DFT results

| formula | space group | method | Ba 5d projected DOS at the Fermi level (states/eV per Ba atom) | Pd 4d projected DOS at the Fermi level (states/eV per Pd atom) | Sn 5s projected DOS at the Fermi level (states/eV per Sn atom) | Sn 5p projected DOS at the Fermi level (states/eV per Sn atom) |
|---|---|---|---|---|---|---|
| Ba-Pd-Sn compound BaPdSn₆ | P4/mmm, No. 123 | r²SCAN | 0.55 | 0.28 | 0.15 | 0.39 |